First-principles data

r2SCAN+rVV10 predicts that α-Ti3AlC2(0001) on a cuprite Cu2O(111) substrate has a minimum distance across the interface d_min of 2.00 Å and an interface dipole potential of 0.24 eV.
r2SCAN+rVV10 predicts that Pnma Ni2Si(100) on Aea2 Si2CN4(100) (remark: this method failed a lab check: work of separation) has a work of separation of 1.67 J m-2.
r2SCAN+rVV10 with HSE06 band edges predicts that hexagonal ZnS(10-10) [4H polytype] grown on cubic GeTe(111) has a VBO (film relative to the substrate) of -1.70 eV and a CBO (film relative to the substrate) of 1.46 eV.
r2SCAN with HSE06 band edges gives Si(001) contacted by ScRh (remark: this method failed its lab check) a ΦBn of 0.27 eV and a ΦBp of 0.85 eV.
r2SCAN+rVV10 predicts that monoclinic HfZrO4(001) on a δ-NbN(100) substrate (remark: this method missed its lab check) has a film material's bulk k-value (static, out-of-plane) of 19.9 and a high-frequency relative permittivity ε∞ of the film's bulk crystal along the interface normal of 4.82.
r2SCAN+rVV10 predicts that cubic Ca(100) on an orthorhombic antiperovskite Ba3GeO(010) substrate has a minimum distance across the interface d_min of 2.25 Å and an interface dipole potential of 1.41 eV.
DFT (r2SCAN) gives crystalline W3HfN4 in contact with amorphous Al2O3 (remark: a learned potential made the glass; this method failed its lab check) an effective work function of 4.622 eV.
r2SCAN+rVV10 gives cubic SrHg(100) on a PbFCl-type LaSF(001) substrate a minimum distance across the interface d_min of 3.17 Å and an interface dipole potential of -1.17 eV.
HSE06+SOC predicts that GaAs0.3125Sb0.6875/In0.625Al0.375As on InP(001) has a CBO (second layer relative to the first layer) of -0.235 eV, a VBO (first layer relative to the second layer) of 0.732 eV, a calculated band gap of the first layer of 0.652 eV and a calculated band gap of the second layer of 1.149 eV.
r2SCAN+rVV10 gives Na(110) on BaO(001) (rock salt structure) (remark: this method failed a lab check: a work of adhesion's change between two substrates) a work of separation of 0.29 J m-2, an interfacial work of adhesion (bounded above by 2γ of the metal) of 0.29 J m-2 and a contact angle (CA) of 85 degrees.
r2SCAN+rVV10 gives a Rh(001)/ZrO2(001) (tetragonal zirconia structure) stack an interface spacing of 1.69 Å.
r2SCAN with HSE06 band edges gives Si(001) contacted by Y3Si5, with interfacial Te (remark: this method failed its lab check) a ΦBn of 0.77 eV and a ΦBp of 0.35 eV.
r2SCAN+rVV10 gives C2/c SnNb2O6(100) on R-3m Sr3V2O8(0001) a work of separation of 0.94 J m-2, a minimum distance across the interface d_min of 2.08 Å and an interface dipole potential of 1.80 eV.
r2SCAN+rVV10 gives Fd-3m YIr2(100) on C2221 Y3TaO7(010) (remark: this method failed a lab check: work of separation) a work of separation of 2.19 J m-2.
r2SCAN with hybrid band edges gives amorphous Al0.5Ti0.5O1.07N0.46 on GaN (remark: a learned potential made the glass) a hole tunneling barrier of 0.315 eV.
r2SCAN+rVV10 with HSE06 band edges predicts that tetragonal TeO2(110) grown on tetragonal AgGaS2(101) has a VBO (film relative to the substrate) of -1.09 eV and a CBO (film relative to the substrate) of 0.77 eV.
r2SCAN+rVV10 with HSE06 band edges predicts that Cu(001) on GeO2(0001) (quartz structure) has a ΦBn of 0.25 eV.
r2SCAN+rVV10 with HSE06 band edges gives a TiAl(101)/ZrO2(001) (tetragonal zirconia structure) stack a ΦBn of 0.91 eV.
r2SCAN+rVV10 predicts that monolayer SnO on a VTe2 electrode has a work of separation without relaxation of 0.226 J m-2, an interface distance d of 3.794 Å, a work function Φ of the contact of 4.818 eV and a vacuum level with the sheet relative to that without it of -0.136 eV.
r2SCAN with HSE06 band edges gives AlTi on amorphous HfO2 (remark: a learned potential made the glass; doubtful) a ΦBp of 4.267 eV.
r2SCAN+rVV10 predicts that trigonal TiS2(0001) on a monoclinic MnPS3(001) substrate has a work of separation of 0.32 J m-2, a minimum distance across the interface d_min of 3.63 Å and an interface dipole potential of 0.25 eV.
DFT (r2SCAN) gives AlAs(110) contacted by Ta2AlC a specific interfacial energy of 1.04 J m-2.
r2SCAN+rVV10 predicts that P4/nmm ZrSiSe(001) on P42/mnm TaO2(110) has a work of separation of 0.46 J m-2, a minimum distance across the interface d_min of 2.47 Å and an interfacial contact potential of 0.64 eV.
r2SCAN+rVV10 with HSE06 band edges gives a bcc Cr(111)/tetragonal Ba4As2O(001) Schottky contact (remark: this method failed a lab check: a barrier's change between two metals on one substrate) a ΦBn of -0.03 eV and a ΦBp of 1.16 eV.